Calculated properties

| formula | case | theory | remark | result |
|---|---|---|---|---|
| surface formed by adsorbing 14.2 O per nm² on clean NiSi(010) (Miller indices in the Pnma cell whose shortest axis is b) | 1.13 nm² surface cell | r²SCAN+rVV10 | a rebuilt layer, which a real surface needn't reach; from a provisional projection; the starting surface has a lower form | mean ICOHP of the intact Ni–Si back bonds before modification, for surface Ni bonded to 1 O of the added atoms -1.82 eV; avg. ICOHP (Ni–Si back bonds, intact), after modification, surface Ni bound to 1 added O -2.58 eV |
| 4H-SiC(000-1):H (1 ML H on the top C layer) after substitution of 6.1 H nm⁻² by Cl | 0.98 nm² surface cell | r²SCAN+rVV10 | from a provisional projection; on the hexagonally stacked one of this polytype's two terraces | mean ICOHP of the intact C–Si back bonds before modification, for surface C bonded to 1 Cl of the added atoms -7.27 eV; avg. ICOHP (C–Si back bonds, intact), after modification, surface C bound to 1 added Cl -7.18 eV |
| reconstructed, initially clean β-Si3N4(0001) surface with 18.7 adsorbed H atoms per nm² | 1.50 nm² surface cell | r²SCAN+rVV10 | a rebuilt layer, which a real surface needn't reach; from a provisional projection | mean ICOHP of the intact N–Si back bonds before modification, for surface N bonded to 1 H of the added atoms -8.43 eV; avg. ICOHP (N–Si back bonds, intact), after modification, surface N bound to 1 added H -8.31 eV |